First-principles data

the gas-phase dissociative ionization e⁻ + ScCl3(CO) → ScCl2(CO)⁺ + Cl + 2 e⁻; r2SCAN-D4//ωB97X-D3(BJ) (remark: not checked against measurements); thermochemical onset at 0 K: 11.88 eV